Computed values

Calculations on the (11-20) surface plane of ZrMoCN in P3m1 (6.0 Å slab) with DFT (LDA) yield a mean distance to the nearest neighbour of 2.063 Å, a distance between the film's outermost nuclei of 4.670 Å and a shortest distance between two atoms of 1.968 Å. With DFT-PBE, we obtain for the (010) surface plane of K2CuAs in Cmcm (11.4 Å slab) a surface energy of 0.58 J/m2. Calculations on Mo on the Nb site (Mo_Nb) in ScNbSi4 in I4/mmm (1 out of 4) with DFT-PBEsol yield a substitution energy of 0.91 eV. With DFT-PBEsol, we obtain for Sn on the Bi site (Sn_Bi) in InBi in P4/nmm (6.25% Sn doping) a lattice constant a of 4.861 Å, a lattice constant c of 4.886 Å, a mean distance from the doped site to its 4 nearest neighbours of 3.126 Å and a change in volume per atom of -0.984 %. Calculations on neutral antisite Pt on the Ni sublattice (Pt_Ni) (site 2 of 3) in Ni3PtSi4 in Pm (supercell size: 32 atoms, reference: pure elements) with DFT-r2SCAN yield a formation energy of -0.25 eV. Calculations on the (111) surface of C in Fd-3m (18.6 Å film, hydrogen-capped) with HSE06@PBE yield a calculated band gap of 3.26 eV. In the lab, bulk C (diamond, Fd-3m) shows a band gap of 5.33 eV. With r2SCAN+D3(BJ), we obtain for a sheet of W2SSe3 in Pmn21 (1 layer) a mean distance to the nearest neighbour of 2.468 Å, a height between the outermost atoms of 3.384 Å, a lattice constant a of 3.269 Å and a lattice constant b of 5.658 Å. Calculations on MgAu2Al in P63/mmc with DFT-PBEsol yield a density of states within about 0.4 eV of the Fermi level of 0.228 states/eV per atom. With DFT-r2SCAN, we obtain for YScB4 in Immm a density of states within about 0.4 eV of the Fermi level of 0.282 states/eV per atom. Calculations on the (10-10) surface plane of HfNbAlC in P-3m1 (13.9 Å slab) with DFT-PBE yield a density of states within about 0.2 eV of the Fermi level of 0.535 states/eV per atom. With DFT (LDA), we obtain for a two-dimensional crystal of NbWS4 in Pm (1 layer thick) a density of states within about 0.2 eV of the Fermi level of 0.490 states/eV per atom. With DFT-PBEsol, we obtain for the (001) surface of CrMnAlSb in P21 (9.9 Å film) a density of states within about 0.2 eV of the Fermi level of 0.817 states/eV per atom, a spin polarisation near the Fermi level of -10.48 % and a largest spin moment on one atom of 3.455 μB.